Computed values

Calculations on KCaI2Br (P1) (+2% (001) biaxial strain) with hybrid DFT (HSE06) yield a computed energy gap of 4.97 eV.
Calculations on YLuAt6 (Amm2) with r2SCAN+D3(BJ) yield a formation enthalpy of -1.55 eV/atom.
Experimentally, unstrained Sn (body-centered tetragonal, I41/amd) has a resistivity of 11 μΩ cm (293 K). Calculations on beta-elemental tin (I4_1/amd) (under uniaxial strain of +3% in the [110] direction) with DFT (PBEsol) yield an electron-phonon resistivity at 300 K of 10.3 μΩ·cm.
With hybrid DFT (HSE06), we obtain for Ag4Ta2AsPO12 (P1) a computed energy gap of 3.46 eV.
With HISS, we obtain for TaNbC2 (P-6) a near-Fermi-level density of states (DOS, window half-width ≈ 0.4 eV) of 0.306 states/eV per atom.
With hybrid DFT (HSE06), we obtain for MgBe2SeS2 (Cc) (under uniaxial strain of +1.2% in the [001] direction) a computed smallest valence-to-conduction band gap at the same k-point of 3.981 eV, an E(ε) − E(0) of 0.823 meV/atom and a uniaxial stress (+ tensile, − compressive) of 1.243 GPa.
Calculations on Mg2HgZn2Se5 (I-4m2) (at 1.5 gigapascals) with DFT (r2SCAN) yield a computed energy gap of 1.48 eV.
With r2SCAN+D3(BJ), we obtain for TiSn2Se6 (C2/m) (under uniaxial strain of -3.6% in the [010] direction) a V/N of 24.7 A^3/atom.
Calculations on PbGe2Cl6 (C2/m) with LAK yield an electron effective mass of 0.54 m_e.
Calculations on YCu2Al3 (P6/mmm) with DFT (PBEsol) yield a C33 of 218.2 GPa, a C44 of 84.28 GPa, a polarization-averaged intraband plasma energy of 4.369 eV, an intraband plasma energy for polarisation parallel to the basal plane of 4.525 eV, a ħω_p,c of 4.038 eV and a product of resistivity and electron mean free path, averaged over directions of 17.68 10⁻¹⁶ Ω m².
Calculations on AlCuZn2 (P6_3/mmc) with PET-MAD-S 1.6 (machine-learned potential) yield an incompressibility of 94 GPa.
With TM, we obtain for NaAgSe (Cmme) (remark: doubtful: it relaxed to a cell whose proportions differ from the given one's by over 8%) a V/N of 26.2 A^3/atom.
Calculations on YNiB2 (Amm2) (under uniaxial strain of +1.5% in the [100] direction) with DFT (LDA) yield a near-Fermi-level density of states (DOS, window half-width ≈ 0.2 eV) of 0.642 states/eV per atom and a Fermi-surface average of v_F of 2.584 10⁵ m/s.
Calculations on Li6SbAs (P-3m1) (2 + 2 superlattice) with DFT (r2SCAN) yield a formation enthalpy of -0.76 eV/atom.
With DFT (PBEsol), we obtain for MgY3O (Pm-3m) (remark: without LO-TO splitting) a maximum zone-center phonon frequency (no LO-TO splitting) of 370 1/cm.
Calculations on CaLiSn (I4/mmm) (on the lattice of CaLiBi) with hybrid DFT (HSE06) (remark: without LO-TO splitting) yield a maximum zone-center phonon frequency (no LO-TO splitting) of 354 1/cm.
With BEEF-vdW, we obtain for CsMgSbBr6 (P312) (at 3 GPa) (remark: without LO-TO splitting) a maximum zone-center phonon frequency (no LO-TO splitting) of 260 1/cm.
With PET-OMAD-S (machine-learned potential), we obtain for SnGeSi4 (P3m1) (remark: without LO-TO splitting) a maximum zone-center phonon frequency (no LO-TO splitting) of 479 1/cm.
With DFT (LDA), we obtain for Ga3BN4 (P-43m) a formation enthalpy of -0.82 eV/atom.
With DFT (PBEsol), we obtain for In2GaAlAs3P (Cm) (+1% (001) biaxial strain) (remark: without LO-TO splitting) a maximum zone-center phonon frequency (no LO-TO splitting) of 342 1/cm.
With DFT (PBEsol), we obtain for TiVSeTe3 (P3m1) (remark: doubtful: it includes the strain energy of another functional's geometry) a formation enthalpy of -0.52 eV/atom.
Calculations on Ca6MgCd3Al2 (I4mm) with r2SCAN+SOC yield a near-Fermi-level density of states (DOS, window half-width ≈ 0.4 eV) of 0.558 states/eV per atom and an energy relative to the composition-weighted average of Ca3Mg2Al and Ca3Cd2Al in their P4/mmm forms of 1.379 meV/atom.
With GFN1-xTB (tight binding), we obtain for GeSi3 (R-3) (+0.5% (0001) biaxial strain) a near-Fermi-level density of states (DOS, window half-width ≈ 0.2 eV) of 0.136 states/eV per atom, an E(ε) − E(0) of 0.412 meV/atom and an average in-plane normal stress (+ tensile, − compressive) of 0.660 GPa.
With DFT (r2SCAN), we obtain for BaZrP2O8 (P-3m1) a V/N of 15.1 A^3/atom.